RbNiInCl6 (P312) by HSE06 => net magnetic moment 0.22 μB/atom